Computed values

| crystal | case | functional | remark | H binding energy at fixed charge state q = +2 (free-atom reference, positive = bound) [eV] |
|---|---|---|---|---|
| near-interfacial V_O defect with one H atom added, a-HfO2 on a-SiO2 | 2.0 Å into the amorphous HfO2 from interface 1 | r²SCAN | one site in one model; the defect moves or rebonds away from this site; a lower structure may be missing; the passivant doesn't stay bonded at the defect; a nearby site is lower; a lower state of another sort isn't counted; not checked against measurements | 0.50 |